Crystal & Symmetry & Method & Real permittivity ε′ at 633 nm & ε_2 at 633 nm \\
\hline
Au2CuGa & P4/mmm & DFT (r2SCAN) & -14 & 14 \\